DFT results

Calculations on a Ge vacancy near the interface of SiO2 on relaxed Si0.25Ge0.75(001) (9.0 Å into the Si0.25Ge0.75 from interface 2, at a site bonded to 3 Ge + 1 Si) with HISS (remark: one site in one model; shallow levels aren't counted; a nearby site is lower; a lower state of another sort isn't counted) yield a lowest-energy charge state with the Fermi level at the Si0.25Ge0.75 valence band edge of 1 e and a stable charge q at the Si0.25Ge0.75 conduction-band edge Fermi level position of -3 e. Calculations on the reaction Si3H8* → SiH3SiH2SiH2* + H* on Si-terminated IrSi(011) (axes b < a < c) precovered with 4.4 PF3 per nm² (surface cell area 1.57 nm²) with rev-vdW-DF2 (remark: this method missed its lab check on clean surfaces' barriers; it binds differently on the clean surface; the clean surface's value is doubtful) yield a TS energy shift, covered minus clean surface, gas-referenced of 1.18 eV. Calculations on an O atom (bonded to 1 In and 3 Zn; 3.25 Å from the defect) at an O vacancy (charge 0; the missing O was bonded to 2 In and 2 Zn; nearest metals In at 1.5 Å, Zn at 1.9 Å, Zn at 2.4 Å, In at 2.5 Å and Zn at 2.9 Å) in In-Zn-O in the amorphous phase (In:Zn at. ratio 1:2) with DFT-r2SCAN (remark: not checked against measurements; a learned potential made the glass; includes a lasting rearrangement of the glass; with the core hole its sign may differ) yield an O 1s XPS binding energy shift (initial-state approximation) referenced to the mean of all O sites in the defect-free film of 0.35 eV and a ΔEB(O 1s, initial state) with respect to the same site in the defect-free cell of 0.07 eV. With rev-vdW-DF2, we obtain for the reaction Zr(MeCp)(CH3)* → Zr(CH3)* + (MeCp)* on Al-terminated D023-ZrAl3(110) (remark: this method puts whole depositions too far uphill) a reaction energy with each species adsorbed separately of 1.51 eV. With r2SCAN+rVV10, we obtain for the reaction Zr-O + CH3OH → Zr-OCH3 + H-O of one molecule with one Zr-O bond in non-crystalline ZrO2 (product side, one reacting bond of 2.02 Å picked for a low-energy TS, attacked Zr centre bearing 6 O, departing O bearing 3 Zr at 130° and 132° to the reacting bond) (remark: a learned potential made the glass; other bonds change too; the attacked bond doesn't fully break) a Zr–O distance for the scissile bond (attacked to departing atom) of 2.28 Å, an interatomic distance from the attacked Zr center to the O of the reacting molecule of 2.37 Å, an O–H distance (O from the molecule, H the transferred atom) of 2.49 Å and a distance between the leaving O and the transferred H of 0.98 Å. With r2SCAN + Kubo-Greenwood on PBEsol geometries, we obtain for W randomly substituted for Ti in TiN (Fm-3m) (12.0 defects per 100 lattice sites, i.e. 24% of the Ti sublattice, static lattice, directionally averaged) a ρ_res of 64.1 μΩ-cm and a ρ_res/c (c = defect concentration) of 5.3 μΩ cm per % of sites. With DFT-r2SCAN, we obtain for Tc on Si's site in α-quartz SiO2 (P3221) (net spin 2 μB at charge +1 and 1 μB at charge 0) (remark: the spin is unsure; such values missed their lab check) a photoluminescence linewidth at 0 K for recombination of a conduction-band electron with the defect in charge state +1 of 0.55 eV and an emission bandwidth at 0 K for hole capture by a center of charge 0 of 0.58 eV. With DFT-HSE06, we obtain for H interstitial near the interface between Al2O3 and In-terminated InAs(001) (2.1 Å into the InAs from interface 2, the lower cation-terminated (001) face of InAs against Al2O3, bonded to 1 As at charge +1, bonded to 1 In at charge -1, Fermi level at the VBM of InAs, against H2 molecules) (remark: one site in one model; includes a wider rearrangement of the stack; a charge may be bound only by the small cell; not checked against measurements) a formation energy (q = 0) of 0.84 eV.